First-principles data

Sb-doped 4H-SiC (P6₃mc, 1.3×10²¹ cm⁻³, 2.78% of C sites substituted), periodic array of neutral dopants, site beside 4 Si (hexagonal), at the undoped r2SCAN lattice, site symmetry 3m, no spin-orbit coupling; HSE06 on r2SCAN geometries (remark: not checked against measurements; another form is close in energy, and other methods may prefer it; the valence band edge is ill-defined); calculated mean energy of the Sb p level in the gap (above the valence band edge) 0.52 eV; calculated bottom of the Sb p level in the gap (above the valence band edge) 0.42 eV; calculated top of the Sb p level in the gap (above the valence band edge) 0.67 eV; occupation of the in-gap Sb p state 100 %; share on Sb of the Sb p level in the gap 34 %
3C-SiC (F-43m) with Sb on 3.7% of the C sites (1.8×10²¹ cm⁻³), periodic array of neutral dopants, at the undoped r2SCAN lattice, no spin-orbit coupling; LAK on r2SCAN geometries (remark: not checked against measurements; the valence band edge is ill-defined); calculated mean energy of the Sb p level in the gap (above the valence band edge) 0.39 eV; calculated bottom of the Sb p level in the gap (above the valence band edge) -0.06 eV; calculated top of the Sb p level in the gap (above the valence band edge) 0.78 eV; occupation of the in-gap Sb p state 100 %; share on Sb of the Sb p level in the gap 33 %